{"formula": "wurtzite ZnO", "case": "complex formed by Al at the Zn position and Ag at the Zn position (AlZn–AgZn), defect charge of 0", "xc": "r2SCAN", "remark": "such values missed their lab check", "O 1s binding energy shift relative to defect-free bulk in the initial-state approximation (single atom 3.7 Å from the defect centre) [eV]": -0.57}
{"formula": "HfZrO4", "sg": "Pc", "case": "Mg on Hf's site next to a vacancy of O, polar orthorhombic phase, Hf and Zr in alternate (001) planes, charge +1, spin 1/2, on the O site with 2 Hf and 1 Zr at a mean 2.11 Å, about C1 symmetry, nucleus: O with 2 Zr at 2.15 to 2.26 Å and 1 Mg at 2.21 Å, with the most spin", "xc": "PBEsol on HSE06 geometries", "remark": "this charge is never the stable one", "¹⁷O hyperfine coupling (Axx + Ayy + Azz)/3 [MHz]": -23.9, "axial component of the ¹⁷O hyperfine tensor, (A∥ − A_iso)/2 [MHz]": -89.7, "e²qQ/h for ¹⁷O [MHz]": -9.47, "net spin within the atom's Voronoi cell [electrons]": 0.606}
{"formula": "diamond-cubic Ge", "case": "complex formed by an interstitial F atom and a substitutional Si impurity (F_i–Si_Ge), at the measured lattice, charge +1, C1 symmetry, local vibrational mode: the 4th highest of 4", "xc": "r2SCAN", "harmonic vibrational frequency shift on substituting ³⁰Si for the defect's ²⁸Si [cm⁻¹]": -5.0}
{"formula": "CoSi2", "sg": "Fm-3m, cubic", "case": "Os at the Co position (OsCo)", "xc": "optB86b-vdW on r2SCAN geometries", "remark": "not checked against measurements", "Os impurity formation energy, referenced to bulk Os and bulk Co [eV]": 1.43}
{"formula": "C2H4* on Al-terminated NiAl(100)", "xc": "r2SCAN+rVV10//rev-vdW-DF2", "remark": "the same calculation in rev-vdW-DF2 missed its lab check on binding energies", "adsorption free energy in the harmonic approximation at 200 °C and 10 Pa [eV]": -0.74, "adsorption free energy in the harmonic approximation at 300 °C and 10 Pa [eV]": -0.49, "adsorption free energy in the harmonic approximation at 400 °C and 10 Pa [eV]": -0.25}
{"formula": "a-Si2N2O with coverages of 1.7 nm⁻² for NH2, 3.4 nm⁻² for OH and 3.4 nm⁻² for NH", "case": "etch step (*N)(*O)2Si(NH2) + HF(g) + H2O(g) → (*O)2SiF(NH2) + *NH + H2O(g) (HF breaking the Si-N back bond, with H2O as the proton's relay), at the silicon atom that originally has 1.63 and 1.64 Å Si-O bonds and 1.71 and 1.72 Å Si-N bonds, losing the 1.72 Å bond, 1.18 nm² per cell", "xc": "rev-vdW-DF2//r2SCAN+rVV10", "remark": "not checked against measurements; its edge-sharing tetrahedra may be unusually reactive; one patch of a glass that a learned potential made; one site of one small amorphous model; the surface is metastable, as it has a lower form", "reaction energy from separated reactants to separated products [eV]": -0.53, "reaction energy ΔEr (free reactants to adsorbed products, desorption excluded) [eV]": -1.09, "desorption energy E_des of the volatile product [eV]": 0.55}
{"formula": "bare GaN(10-10) surface", "case": "Si atom (in C6H16NSi; bonded to 2 H and N, and to N of the surface) of reacted SiH3(NiPr2) (split into C6H16NSi (on Ga and N) and H (on Ga)), areal coverage of 1.01 per square nanometer", "xc": "r2SCAN ΔSCF on r2SCAN+rVV10 geometries", "remark": "not checked against measurements; other products may be lower", "ΔBE(Si 2p3/2) vs. Si bonded to 3 H and N in SiH3(NiPr2)(g) [eV]": -0.12, "initial-state Si 2p3/2 CLS vs. Si bonded to 3 H and N in gas-phase SiH3(NiPr2) [eV]": 1.48, "screening contribution to the Si 2p3/2 CLS relative to gas-phase SiH3(NiPr2) (Si bonded to 3 H and N) [eV]": -1.60}
{"formula": "Y2Si2O7 (amorphous)", "case": "reaction Y-O + NH3 → Y-NH2 + H-O of one molecule with one Y-O bond, d(Y–O) = 2.37 Å, chosen as typical, attacked YO_7 site, leaving O coordinated by 1 Si and 2 Y (87°, 129° to the bond), molecule beside the bond, unreacted", "xc": "r2SCAN+rVV10", "remark": "a learned potential made the glass; other bonds change too", "Bader effective charge of the Y being attacked [e]": 2.26, "Bader charge of the leaving oxygen [e]": -1.55, "Bader charge on the N atom of the molecule [e]": -1.56, "AIM charge on the hydrogen atom being transferred [e]": 0.48}